{"compound": "C12H12Cl6Cu2Zr", "space_group": "P2_1/m", "method": "r²SCAN+rVV10", "energy separation ΔE to the next valence band [eV]": 0.00}
{"compound": "BaGaSb3", "space_group": "Cc", "method": "r²SCAN+rVV10", "energy separation ΔE to the next valence band [eV]": 0.19}
{"compound": "LiBaBS3", "space_group": "P2_1/c", "method": "DFT (r2SCAN)", "energy separation ΔE to the next valence band [eV]": 0.09}
{"compound": "BaCuSi2As3", "space_group": "Pnma", "method": "DFT (r2SCAN)", "energy separation ΔE to the next valence band [eV]": 0.00}
{"compound": "Rb2NiP2", "space_group": "Cmcm", "method": "r²SCAN+rVV10", "energy separation ΔE to the next valence band [eV]": 0.58}
{"compound": "ordered Hg0.4Cd0.6Se0.2S0.8", "space_group": "I-4m2", "method": "r²SCAN+rVV10", "energy separation ΔE to the next valence band [eV]": 0.00}
{"compound": "Ba2HgS5", "space_group": "Pnma", "method": "r²SCAN+rVV10", "energy separation ΔE to the next valence band [eV]": 0.00}
{"compound": "K2AgAuH6", "space_group": "I4/mmm", "method": "DFT (r2SCAN)", "energy separation ΔE to the next valence band [eV]": 1.89}
{"compound": "Na2HgI4", "space_group": "Fd-3m", "method": "r²SCAN+rVV10", "energy separation ΔE to the next valence band [eV]": 0.00}
{"compound": "Ca2GeAs2", "space_group": "Cmc2_1", "method": "DFT (r2SCAN)", "energy separation ΔE to the next valence band [eV]": 0.57}
{"compound": "BiHg4S2Cl5", "space_group": "P21", "method": "r²SCAN+rVV10", "energy separation ΔE to the next valence band [eV]": 0.04}
{"compound": "Ba2GeF8", "space_group": "C2/m", "method": "DFT (r2SCAN)", "energy separation ΔE to the next valence band [eV]": 0.00}
{"compound": "Y3Ag4AsS8", "space_group": "R-3m", "method": "DFT (r2SCAN)", "energy separation ΔE to the next valence band [eV]": 0.10}
{"compound": "Mg2ZnCrN4", "space_group": "I-42m", "method": "DFT (r2SCAN)", "energy separation ΔE to the next valence band [eV]": 0.18}
{"compound": "osmium oxytetrafluoride", "space_group": "P2_12_12_1", "method": "r²SCAN+rVV10", "energy separation ΔE to the next valence band [eV]": 0.00}
{"compound": "TlSmMo2O8", "space_group": "P4/nnc", "method": "DFT (r2SCAN)", "energy separation ΔE to the next valence band [eV]": 0.00}
{"compound": "Ba5NbN5", "space_group": "Pbcm", "method": "DFT (r2SCAN)", "energy separation ΔE to the next valence band [eV]": 0.00}
{"compound": "Rb2ThBr5Cl", "space_group": "I4mm", "method": "r²SCAN+rVV10", "energy separation ΔE to the next valence band [eV]": 0.01}
{"compound": "Rb2PbCl2F4", "space_group": "I4/mmm", "method": "r²SCAN+rVV10", "energy separation ΔE to the next valence band [eV]": 0.00}
{"compound": "SmTbO2Se", "space_group": "P3m1", "method": "DFT (r2SCAN)", "energy separation ΔE to the next valence band [eV]": 0.00}
{"compound": "RbAgTiF6", "space_group": "P312", "method": "DFT (r2SCAN)", "energy separation ΔE to the next valence band [eV]": 0.00}
{"compound": "C12H7Cl4NO2S", "space_group": "P-1", "method": "r²SCAN+rVV10", "energy separation ΔE to the next valence band [eV]": 0.00}
{"compound": "NaCa2AsO", "space_group": "P4/mmm", "method": "DFT (r2SCAN)", "energy separation ΔE to the next valence band [eV]": 0.10}
{"compound": "aluminium metaphosphate", "space_group": "P-3c1", "method": "DFT (r2SCAN)", "energy separation ΔE to the next valence band [eV]": 0.00}
{"compound": "K2La(NO3)5·2H2O", "space_group": "Fdd2", "method": "DFT (r2SCAN)", "energy separation ΔE to the next valence band [eV]": 0.00}
{"compound": "CaGeTe2", "space_group": "Pm", "method": "r²SCAN+rVV10", "energy separation ΔE to the next valence band [eV]": 1.14}
{"compound": "K2ThSnS4", "space_group": "P2/m", "method": "r²SCAN+rVV10", "energy separation ΔE to the next valence band [eV]": 1.41}
{"compound": "BaAs2", "space_group": "P21/c", "method": "r²SCAN+rVV10", "energy separation ΔE to the next valence band [eV]": 0.00}
{"compound": "type-II clathrate Ge", "space_group": "Fd-3m", "method": "DFT (r2SCAN)", "energy separation ΔE to the next valence band [eV]": 0.04}
{"compound": "Sr3SiP4", "space_group": "Pnma", "method": "DFT (r2SCAN)", "energy separation ΔE to the next valence band [eV]": 0.00}
{"compound": "K2MgHF3", "space_group": "Immm", "method": "DFT (r2SCAN)", "energy separation ΔE to the next valence band [eV]": 2.61}
{"compound": "vacancy-ordered double perovskite cesium hexaiodohafnate", "method": "r²SCAN+rVV10", "energy separation ΔE to the next valence band [eV]": 0.00}